According to r2SCAN, Sr2GeSe2S2 [Ama2] has a r2SCAN Boltzmann-transport lattice thermal conductivity κl along the best-conducting direction at 300 K of 0.93 W/mK.
At the r2SCAN level, Sc3NiAl3Ge2 [P-62m] shows a bulk modulus K of 108 GPa.
According to r2SCAN, NaGeBO4 [I-4, tetragonal] has a bulk modulus K of 97 GPa.
At the r2SCAN level, TlCuZrS3 [Cmcm, orthorhombic] shows a mean atomic volume of 21.7 Å³/atom.